DFT results

## reaction Ti(N(CH3)2)3(Cp)* → Ti(CH3NCH2)(N(CH3)2)2(Cp)* + H* on Si-terminated C54-TiSi2(111)
optB88-vdW//rev-vdW-DF2 results
remark: the same calculation in rev-vdW-DF2 missed its lab check; the barrier may be too low, as DFT didn't follow the whole path
activation barrier from the adsorbed reactant: 1.13 eV
energy of the transition state relative to the gas-phase reactant: -0.25 eV